[r2SCAN ΔSCF on r2SCAN+rVV10 geometries] pristine CoSi2(111) terminated by a complete Si–Co–Si triple layer, surface Si atom (bonded to 2 Co and 2 Si, and to S of the adsorbate; level with the adsorbate-free surface's top heavy atom; one of 2 alike) beside adsorbed atomic S, θ = 0.91 nm⁻² (remark: its lab check passed, but had no case like this; a bond of the surface opens): Si 2p3/2 core-level binding energy relative to EF (calibrated against one experimental peak) = 99.22 eV, Si 2p3/2 binding energy shift relative to the substrate peak = -0.17 eV, Si 2p3/2 CLS in the initial-state approximation, relative to the substrate peak = 0.09 eV, final-state contribution to the Si 2p3/2 core-level shift relative to the substrate peak = -0.26 eV
[PBEsol ΔSCF on r2SCAN+rVV10 geometries] amorphous SiO2 surface at a coverage of 4.1 OH per nm², Si atom (in C4H11OSi; bonded to O and 2 C, and to O of the surface) of the adsorbed product of the step O-H* + SiMe3(OEt) → O-SiMe2(OEt)* + CH4, θ = 0.69 nm⁻² (remark: its lab check passed, but had no case like this; one small patch, and a learned potential made the glass; the surface is metastable, as it has a lower form; the product may have lower forms): EB(Si 2p3/2) (adsorbate-free surface E_vac = 0, calibrated to one experimental line) = 107.17 eV, Si 2p3/2 binding energy shift relative to the substrate peak = -1.42 eV
[RPBE ΔSCF on r2SCAN+rVV10 geometries] bare NiSi(010), in the setting Pnma, whose b is the shortest axis, surface Si atom (bonded to 4 Ni and Si, and to C of the adsorbate; 0.1 Å above the adsorbate-free surface's top heavy atom) beside reacted EtCOOH (split into C3H5O (on Ni and Si) and OH (on Si)), coverage 0.89 per nm² (remark: its lab check passed, but had no case like this; the thin slab distorts; the surface is metastable, as it has a lower form; other products may be lower): Si 2p3/2 core-level binding energy relative to EF (calibrated against one experimental peak) = 99.10 eV, Si 2p3/2 binding energy shift relative to the substrate peak = -0.57 eV
[PBEsol ΔSCF on r2SCAN+rVV10 geometries] Si(100)-(2×1), with one NH2 and one H on each dimer, and every NH2 on the same side of the row, surface Si atom (bonded to H and 2 Si, and to C of the adsorbate; 1.6 Å below the adsorbate-free surface's top heavy atom) beside reacted acetylacetone (enol) (inserted into a surface Si-Si bond), coverage 0.85 per nm² (remark: other products may be lower): EB(Si 2p3/2) (adsorbate-free surface E_vac = 0, calibrated to one experimental line) = 103.85 eV, Si 2p3/2 binding energy shift relative to the substrate peak = 0.46 eV
[r2SCAN ΔSCF on r2SCAN+rVV10 geometries] amorphous Al2O3 surface at a coverage of 7.2 OH per nm², Si atom (bonded to H and 3 N) of intact adsorbed SiH(NMe2)3, θ = 0.90 nm⁻² (remark: its lab check passed, but had no case like this; one small patch, and a learned potential made the glass; the surface is metastable, as it has a lower form): EB(Si 2p3/2) (adsorbate-free surface E_vac = 0, calibrated to one experimental line) = 107.05 eV
[r2SCAN ΔSCF on r2SCAN+rVV10 geometries] bare TiN (100) substrate, Si atom (bonded to 3 H and Si, and to N of the surface) of intact adsorbed Si2H6, θ = 0.86 nm⁻² (remark: its lab check passed, but had no case like this): Si 2p3/2 core-level binding energy relative to EF (calibrated against one experimental peak) = 101.42 eV
[r2SCAN ΔSCF on r2SCAN+rVV10 geometries] Ru(0001) with one hcp-bound O atom per four top-layer Ru atoms (2×2 periodicity), Si atom (in C3H7ClSi; bonded to C and Cl, and to O and Ru of the surface) of reacted Si(nPr)Cl3 (split into C3H7ClSi (on O and Ru) and 2 × Cl (on Ru)), θ = 0.99 nm⁻² (remark: its lab check passed, but had no case like this; other products may be lower): Si 2p3/2 core-level binding energy relative to EF (calibrated against one experimental peak) = 100.22 eV
[RPBE ΔSCF on r2SCAN+rVV10 geometries] clean C54-TiSi2(001), Si atom (in Cl3Si; bonded to 3 Cl, and to Si of the surface) of reacted SiCl4 (split into Cl3Si (on Si and Ti) and Cl (on Ti)), θ = 0.64 nm⁻² (remark: its lab check passed, but had no case like this; the thin slab distorts; the surface is metastable, as it has a lower form; other products may be lower): Si 2p3/2 core-level binding energy relative to EF (calibrated against one experimental peak) = 101.97 eV, Si 2p3/2 binding energy shift relative to the substrate peak = 2.89 eV
[PBEsol ΔSCF on r2SCAN+rVV10 geometries] clean amorphous InGaZnO4 surface, Si atom (bonded to 3 Cl and Si, and to O of the surface) of intact adsorbed Si2Cl6, θ = 0.86 nm⁻² (remark: its lab check passed, but had no case like this; one small patch, and a learned potential made the glass; at best metastable, as a reacted form is lower): EB(Si 2p3/2) (adsorbate-free surface E_vac = 0, calibrated to one experimental line) = 108.40 eV
[HSE06 ΔSCF on r2SCAN+rVV10 geometries] bare β-Si3N4 (0001) surface, surface Si atom (bonded to 3 N, and to Ru of the adsorbate; 0.1 Å below the adsorbate-free surface's top heavy atom) beside intact adsorbed RuCp2, θ = 0.67 nm⁻² (remark: its lab check passed, but had no case like this; the surface is metastable, as it has a lower form; partly dissociated, with a bond stretched by over 18%): EB(Si 2p3/2) (adsorbate-free surface E_vac = 0, calibrated to one experimental line) = 107.13 eV, Si 2p3/2 binding energy shift relative to the substrate peak = 0.32 eV
[HSE06 ΔSCF on r2SCAN+rVV10 geometries] (0001)-oriented 4H-SiC with all top-layer Si atoms capped 1:1 by H, surface Si atom (bonded to 3 C, and to O of the adsorbate; level with the adsorbate-free surface's top heavy atom; one of 2 alike) beside reacted O3 (split into OH (with H from the slab, on Si) and HO2 (with H from the slab, on Si)), θ = 1.02 nm⁻² (remark: other products may be lower): EB(Si 2p3/2) (adsorbate-free surface E_vac = 0, calibrated to one experimental line) = 105.92 eV, Si 2p3/2 binding energy shift relative to the substrate peak = 0.28 eV
[r2SCAN ΔSCF on r2SCAN+rVV10 geometries] bare Ir(111) slab, Si atom (in C2H6NSi; bonded to N, and to 3 Ir of the surface) of reacted SiH3(NMe2) (split into C2H6NSi (on Ir) and 3 × H (on Ir)), θ = 0.98 nm⁻² (remark: its lab check passed, but had no case like this; other products may be lower): Si 2p3/2 core-level binding energy relative to EF (calibrated against one experimental peak) = 100.03 eV
[r2SCAN ΔSCF on r2SCAN+rVV10 geometries] TiO2(001) (anatase, hydroxylated, terminal OH at 4.7 nm⁻²), Si atom (in C5H16NSi, which has no bond to the surface; bonded to 3 C and N) of reacted SiMe3(NMe2) (turned into C5H16NSi (with H from the slab, with no bond to the surface)), θ = 0.78 nm⁻² (remark: its lab check passed, but had no case like this; the real surface's full reconstruction is left out; other products may be lower): EB(Si 2p3/2) (adsorbate-free surface E_vac = 0, calibrated to one experimental line) = 107.35 eV
[PBEsol ΔSCF on r2SCAN+rVV10 geometries] bare (-111) surface of monoclinic ZrO2, Si atom (in H6NSi2; bonded to 3 H and N; one of 2 alike) of reacted trisilylamine (split into SiH3 (on O) and H6NSi2 (on Zr)), θ = 0.75 nm⁻² (remark: its lab check passed, but had no case like this; other products may be lower): EB(Si 2p3/2) (adsorbate-free surface E_vac = 0, calibrated to one experimental line) = 105.74 eV